First-principles data

According to LAK on r²SCAN geometries, a Zn atom (bonded to 4 O; 3.32 Å from the defect) at an O vacancy holding one H (charge -1; as H on metal; the missing O was bonded to 1 In, 1 Ga and 2 Zn; nearest metals Zn at 1.9 Å, Ga at 1.9 Å, In at 2.3 Å, Zn at 2.4 Å and Ga at 3.5 Å) in a-InGaZnO4 (low density, 5.53 g/cc) (remark: such values missed their lab check; a learned potential made the glass; it may ionize in a larger cell; metals trap two of the electrons, and in HSE06 such forms are almost never as stable as charge +1; the sign means little, as η is near 1) has a nuclear quadrupole coupling constant C_Q of ⁶⁷Zn of 29.6 MHz.